Simulation summary

MgBi2Te4(0001) surface [R-3m] | r²SCAN+rVV10 | E_surf: 0.15 J m⁻²
La3Ni3Zn [Cmcm] | r²SCAN | net magnetic moment μ: 0.00 Bohr magnetons per atom
In5CdTm2(111) surface [P4/mmm] | r²SCAN | workfunction: 3.85 eV
Cu9SrGe4 [I4/mcm] | r²SCAN | incompressibility: 119 GPa